Calculated properties

[PBEsol] Al2PSb [R3m], -0.8% biaxial strain in the (0001) plane: strain energy E_s = 1.361 meV/atom, ⟨σ_∥⟩ (tension positive) = -1.113 GPa
[PET-OMat-S (machine-learned potential)] Ba2CuO2Cl [R-3m], +2% biaxial strain in the (0001) plane: strain energy E_s = 4.919 meV/atom, ⟨σ_∥⟩ (tension positive) = 1.492 GPa
[LAK] rock-salt PbSe [Fm-3m, No. 225], under biaxial strain of -0.5% in the (111) plane: strain energy E_s = 0.421 meV/atom, ⟨σ_∥⟩ (tension positive) = -0.382 GPa
[GFN1-xTB (tight binding)] hcp Cu, under biaxial strain of -1.2% in the (11-20) plane: strain energy E_s = 0.836 meV/atom, ⟨σ_∥⟩ (tension positive) = -1.056 GPa
[r2SCAN+D3(BJ)] Ca3PSb [Pmm2, No. 25], under biaxial strain of -1.5% in the (010) plane: strain energy E_s = 2.981 meV/atom, ⟨σ_∥⟩ (tension positive) = -0.837 GPa
[PET-OMAD-S (machine-learned potential)] Na6SiWO8 [P2, No. 3], under biaxial strain of -0.5% in the (100) plane: strain energy E_s = 0.249 meV/atom, ⟨σ_∥⟩ (tension positive) = -0.676 GPa
[BLYP+D3(BJ)] GaInCu2O4 [P-6m2, No. 187], +1.5% strain along the [0001] axis, no transverse cell relaxation: strain energy E_s = 3.081 meV/atom, uniaxial stress (tension positive) = 5.220 GPa
[PW91] GaIn2N3 [P-3m1, No. 164], under biaxial strain of +2.25% in the (10-10) plane: strain energy E_s = 6.870 meV/atom, ⟨σ_∥⟩ (tension positive) = 4.475 GPa
[PET-OMat-S (machine-learned potential)] ordered Sn0.75Si0.25O2 [R-3, No. 148], under biaxial strain of +3% in the (10-10) plane: strain energy E_s = 21.15 meV/atom, ⟨σ_∥⟩ (tension positive) = 9.935 GPa
[PET-OMat-S (machine-learned potential)] CuNi4Co3 [P4mm, No. 99], +2% strain along the [100] axis, no transverse cell relaxation: strain energy E_s = 4.200 meV/atom, uniaxial stress (tension positive) = 6.000 GPa
[r²SCAN] ordered Mg0.5Zn0.5O [P3m1, No. 156], [1-100], [11-20] shear strain component = +4.5%: strain energy E_s = 3.417 meV/atom, shearing stress (τ) = 2.065 GPa
[MACE-MPA-0 (machine-learned potential)] In2CS [P3m1], +2% biaxial strain in the (0001) plane, other dimensions held: strain energy E_s = 6.064 meV/atom, ⟨σ_∥⟩ (tension positive) = 2.188 GPa
[SevenNet-0 (machine-learned potential)] Co6MgGe6 [P6/mmm, No. 191], under biaxial strain of +0.5% in the (10-10) plane: strain energy E_s = 0.509 meV/atom, ⟨σ_∥⟩ (tension positive) = 1.231 GPa
[PET-OMAD-S (machine-learned potential)] rutile ZnF2 [P42/mnm], +1.6% biaxial strain in the (001) plane: strain energy E_s = 2.303 meV/atom, ⟨σ_∥⟩ (tension positive) = 1.930 GPa
[revPBE+D3(BJ)] Na3As-type Li3P, under biaxial strain of +1% in the (0001) plane: strain energy E_s = 1.189 meV/atom, ⟨σ_∥⟩ (tension positive) = 1.452 GPa
[PBEsol] AlSb [F-43m, No. 216], under biaxial strain of -1.5% in the (001) plane: strain energy E_s = 3.367 meV/atom, ⟨σ_∥⟩ (tension positive) = -1.284 GPa
[Tersoff (force field)] C5Si [P3m1, No. 156], +1.5% (0001) biaxial strain, out-of-plane dimension fixed (remark: doubtful: it relaxed to a cell whose proportions differ from the given one's by over 8%): strain energy E_s = 59.85 meV/atom, ⟨σ_∥⟩ (tension positive) = 53.39 GPa
[GFN1-xTB (tight binding)] MoTi4N5 [C2/m, No. 12], -3% (001) biaxial strain, out-of-plane dimension fixed: strain energy E_s = 26.12 meV/atom, ⟨σ_∥⟩ (tension positive) = -16.25 GPa
[PBEsol] Ce3ZrO8 [C2/m], -1.5% biaxial strain in the (100) plane: strain energy E_s = 4.831 meV/atom, ⟨σ_∥⟩ (tension positive) = -4.194 GPa
[PBEsol] Rb4GeS4 [P-43m], -1.5% biaxial strain in the (001) plane: strain energy E_s = 1.786 meV/atom, ⟨σ_∥⟩ (tension positive) = -0.583 GPa
[PBE+D3(BJ)] CuAu-ordered Ga0.5Al0.5As [P-4m2, No. 115], uniaxial strain ε = +2% along [001]: strain energy E_s = 2.180 meV/atom, uniaxial stress (tension positive) = 1.548 GPa
[non-SCC DFTB (tight binding)] low quartz (SiO2), uniaxial strain ε = -1.5% along [1-100]: strain energy E_s = 0.552 meV/atom, uniaxial stress (tension positive) = -0.957 GPa
[PBE] Sn2TiZrS8, 2D sheet, -1.5% in-plane biaxial strain: strain energy E_s = 5.305 meV/atom, mean normal membrane stress (tension positive) = -1.326 N/m
[PBEsol] ordered Zr0.5Ti0.5O2 [I-4m2, No. 119], under biaxial strain of -1.6% in the (001) plane: strain energy E_s = 5.619 meV/atom, ⟨σ_∥⟩ (tension positive) = -4.234 GPa
[PBEsol] ordered In0.6Al0.4P [R3m, No. 160], uniaxial strain ε = +0.8% along [0001]: strain energy E_s = 0.556 meV/atom, uniaxial stress (tension positive) = 0.977 GPa
[PBE] In2NP [P3m1, No. 156], [1-100], [0001] shear strain component = +3%: strain energy E_s = 1.607 meV/atom, shearing stress (τ) = 0.819 GPa
[PBE] 4H-SiC [P63mc], +2.4% biaxial strain in the (0001) plane: strain energy E_s = 20.58 meV/atom, ⟨σ_∥⟩ (tension positive) = 12.56 GPa
[PBEsol] ordered W0.5Mo0.5Se2, 2D sheet, uniaxially strained in-plane by +3.6%, normal to a shortest lattice vector, remaining dimensions unchanged: strain energy E_s = 13.74 meV/atom, uniaxial stress (tension positive) = 3.950 N/m
[PBEsol] Mg3SeTe2 [Imm2, No. 44], uniaxial strain ε = +1.5% along [100]: strain energy E_s = 0.746 meV/atom, uniaxial stress (tension positive) = 0.522 GPa
[MACE-MPA-0+D3(BJ) (machine-learned potential)] In3Ga4As3Sb4 [R3m], +3% uniaxial strain along [0001]: strain energy E_s = 6.588 meV/atom, uniaxial stress (tension positive) = 2.444 GPa
[MACE-MPA-0 (machine-learned potential)] rock-salt BaSe, under biaxial strain of +1.6% in the (001) plane: strain energy E_s = 5.294 meV/atom, ⟨σ_∥⟩ (tension positive) = 1.366 GPa
[PET-OMAD-S (machine-learned potential)] AlGaIn2O4 [P-31m, No. 162], under biaxial strain of -1.5% in the (0001) plane: strain energy E_s = 6.615 meV/atom, ⟨σ_∥⟩ (tension positive) = -5.969 GPa